Calculated properties

Na2 O6 Rh1 Te1 [R3] by DFT-r2SCAN (remark: the magnetic order is undecided) => net magnetic moment 0.10 μB per atom
Bi2Te3-type In2Te3 [R-3m] by r2SCAN+rVV10 => net magnetic moment 0.00 μB per atom
BaRu2P2 [I4/mmm] by DFT-PBE => net magnetic moment 0.00 μB per atom
C1 Ru2 Si1 Sm1 [Cmcm] by DFT-PBE => formation energy -0.59 eV per atom
Co2 O5 Sr2 [Pmc2_1] by r2SCAN+U+rVV10 => net magnetic moment 0.00 μB per atom
Ac1 Na1 Se2 [P6_3mc] by r2SCAN+rVV10 => formation energy -1.96 eV per atom
Sc2O2(SO4) [C222] by PBE0 => computed least direct gap 6.42 eV, density 2.74 g/cm³, energy above competing phases 135 meV/atom
Cs2NaVCl6 [Fm-3m] by r2SCAN+U+rVV10 (remark: the magnetic order is undecided) => net magnetic moment 0.20 μB per atom